Computed values

When a neutral vacancy on the Pd sublattice (V_Pd) (site 1 of 4) in LaPd₉In₂ [P4/mmm, No. 123] (supercell size: 24 atoms) is calculated with HSE12s, the near-Fermi-level density of states (DOS, window half-width ≈ 0.4 eV) is 0.299 states/eV per atom.
When Si incorporated on the Ga sublattice (Si_Ga) in defect stannite zinc selenogallate (1 out of 10) is calculated with DFT (r2SCAN), the energy of substitution is 2.1 eV.